Calculated properties

revTPSS run on orthorhombic Mo2Nb (Fmmm) finished: electronic density of states near the Fermi level (within about 0.4 eV) = 0.557 states/eV per atom
r²SCAN run on WSiC2 (P63mc), Bi substituting for Si, 25% Bi finished: electronic density of states near the Fermi level (within about 0.4 eV) = 0.299 states/eV per atom
r²SCAN run on rhombohedral Hf2CO (R-3m) finished: electronic density of states near the Fermi level (within about 0.4 eV) = 0.258 states/eV per atom
PBEsol run on tetragonal Hg2NaSI (P4/mmm) (remark: doubtful) finished: electronic density of states near the Fermi level (within about 0.4 eV) = 0.165 states/eV per atom
GFN1-xTB (tight binding) run on trigonal MoNbSSe3 (P3m1) (remark: doubtful: it relaxed to a cell whose proportions differ from the given one's by over 8%) finished: electronic density of states near the Fermi level (within about 0.4 eV) = 0.533 states/eV per atom
LAK run on cubic Ta3HfC4 (Pm-3m) finished: electronic density of states near the Fermi level (within about 0.4 eV) = 0.307 states/eV per atom
LDA run on monoclinic SnNbS3Se (Cm) finished: electronic density of states near the Fermi level (within about 0.4 eV) = 0.278 states/eV per atom
LDA run on Mn3Ge (Pm-3m), neutral Ge vacancy, 32-atom cell finished: electronic density of states near the Fermi level (within about 0.4 eV) = 1.367 states/eV per atom, spin polarisation in the vicinity of the Fermi level = 41.56 %, cell spin magnetic moment = 35.66 μ_B, maximum atom-resolved spin moment = 1.698 μ_B
r²SCAN run on A15 SnV3, Pb_Sn defect, 25% Pb doping (remark: doubtful) finished: electronic density of states near the Fermi level (within about 0.4 eV) = 1.065 states/eV per atom
r²SCAN run on cubic CdCuBe4 (F-43m) (remark: doubtful) finished: electronic density of states near the Fermi level (within about 0.4 eV) = 0.147 states/eV per atom
LDA run on orthorhombic Sn2Cu3Ag3 (Pmm2), biaxially strained by -0.75% in the ordered crystal's own (100) plane finished: electronic density of states near the Fermi level (within about 0.4 eV) = 0.252 states/eV per atom
r²SCAN run on Ni7Ag (Fm-3m) finished: electronic density of states near the Fermi level (within about 0.4 eV) = 1.192 states/eV per atom, spin polarisation in the vicinity of the Fermi level = -75.96 %, maximum atom-resolved spin moment = 0.807 μ_B
r²SCAN run on AuCu3-type Tl3La, Cd_Tl defect, on 1 of 24 sublattice sites (remark: doubtful) finished: electronic density of states near the Fermi level (within about 0.4 eV) = 0.425 states/eV per atom
WC+SOC run on cubic Sn3SiGe4 (P-43m) finished: electronic density of states near the Fermi level (within about 0.4 eV) = 0.082 states/eV per atom
PBEsol run on orthorhombic Ti7HfN4 (Amm2), C_N defect (site 1 of 3), on 1 of 8 sublattice sites finished: electronic density of states near the Fermi level (within about 0.4 eV) = 0.510 states/eV per atom
PBE run on PtNi3Ge2Si2 (Amm2), Co substituting for Ni (10-fold site), 1 in 12 finished: electronic density of states near the Fermi level (within about 0.4 eV) = 0.264 states/eV per atom
optB88-vdW run on trigonal SnTaSe4 (P-3m1), neutral F_i defect, cell size N_atoms = 24 finished: electronic density of states near the Fermi level (within about 0.4 eV) = 0.296 states/eV per atom
PBE run on rhombohedral SiSn (R3m) finished: electronic density of states near the Fermi level (within about 0.4 eV) = 0.128 states/eV per atom
PBEsol run on Ruddlesden–Popper Sr3V2O7 (I4/mmm), N substituting for O (site 3 of 3), 7.14% N (remark: doubtful: the average over energy may be far from the value at the Fermi level itself, and can even change the other way) finished: electronic density of states near the Fermi level (within about 0.4 eV) = 0.269 states/eV per atom
PBEsol run on monoclinic NbTa2TiC4 (P2/m), B_C defect (next to 1 Nb, 3 Ta and 2 Ti), 25% B doping finished: electronic density of states near the Fermi level (within about 0.4 eV) = 0.311 states/eV per atom
r²SCAN run on trigonal Ti3CN2 (P-3m1) finished: electronic density of states near the Fermi level (within about 0.4 eV) = 0.364 states/eV per atom
rSCAN run on rhombohedral W2MoN3 (R32), Ta_W defect, 25% Ta doping finished: electronic density of states near the Fermi level (within about 0.4 eV) = 0.491 states/eV per atom
GFN1-xTB (tight binding) run on C2Si3 (Cm), B substituting for Si (site 2 of 6), 4.17% B finished: electronic density of states near the Fermi level (within about 0.4 eV) = 0.056 states/eV per atom
GFN1-xTB (tight binding) run on hexagonal WNbS4 (P-6m2), Sc_Nb defect, on 1 of 4 sublattice sites (remark: doubtful: the average over energy may be far from the value at the Fermi level itself, and can even change the other way) finished: electronic density of states near the Fermi level (within about 0.4 eV) = 0.420 states/eV per atom
PBEsol run on monoclinic Pd2PtIrSi4 (Pm), neutral V_Pd defect (next to 2 Pd, 2 Pt and 6 Si), cell size N_atoms = 32 finished: electronic density of states near the Fermi level (within about 0.4 eV) = 0.234 states/eV per atom
PBE run on monoclinic Zr2Hf3C2N3 (Cm), neutral V_Hf defect (site 3 of 3), cell size N_atoms = 30 finished: electronic density of states near the Fermi level (within about 0.4 eV) = 0.203 states/eV per atom
PBE run on YAl2 (Fd-3m), Zr substituting for Y, 1 in 8 finished: electronic density of states near the Fermi level (within about 0.4 eV) = 0.492 states/eV per atom
LAK run on hexagonal AlB2 (P6/mmm), Pb_Al defect, on 1 of 18 sublattice sites finished: electronic density of states near the Fermi level (within about 0.4 eV) = 0.102 states/eV per atom
r2SCAN+D3(BJ)-ATM run on orthorhombic RhRu11 (Amm2), neutral V_Ru defect (site 8 of 8), cell size N_atoms = 36 finished: electronic density of states near the Fermi level (within about 0.4 eV) = 0.867 states/eV per atom
AM05 run on hexagonal ReHfSi (P-62m), Ga_Si defect (9-fold site), 16.7% Ga doping finished: electronic density of states near the Fermi level (within about 0.4 eV) = 0.409 states/eV per atom
r²SCAN run on L12 PtNi3 (Pm-3m) finished: electronic density of states near the Fermi level (within about 0.4 eV) = 1.147 states/eV per atom, spin polarisation in the vicinity of the Fermi level = -73.11 %, maximum atom-resolved spin moment = 0.943 μ_B
LDA run on tetragonal Si2GeC (P-4m2) finished: electronic density of states near the Fermi level (within about 0.4 eV) = 0.161 states/eV per atom, energy relative to the composition-weighted average of Ge3C and Si3C in their P-4m2 forms = -50.72 meV per atom